Compound & Symmetry & System & Theory & Remark & Offset ΔQ of the potential energy curve minima for charge states -1 and -2 [amu^½ Å] & Maximum atomic displacement between charge states -1 and -2 [Å] \\
\hline
monoclinic InGaZnO$_{4}$ & No. 10 & Mg dopant on a Zn site next to an In vacancy (Mg$_{\mathrm{Zn}}$–V$_{\mathrm{In}}$), cation-ordered structure, In site coordinated by 6 O, average distance 2.19 Å, total magnetic moment 2 μB for q = -1 and 1 μB for q = -2 & r²SCAN & the same atoms are lower as another defect & 2.08 & 0.11 \\